r2SCAN meta-GGA run on Cu3AgTiTe4 (I222), -1.6% biaxial strain in the (001) plane (remark: doubtful) finished: orientationally averaged effective hole mass (harmonic average) = 0.890 m₀